Calculated properties

Calculations on Ba2NiPt6Si in R-3m with r²SCAN yield a nearest neighbours (Pt–Si) of 2.44 Å, a nearest neighbours (Ni–Pt) of 2.47 Å and a nearest neighbours (Ba–Ni) of 2.99 Å.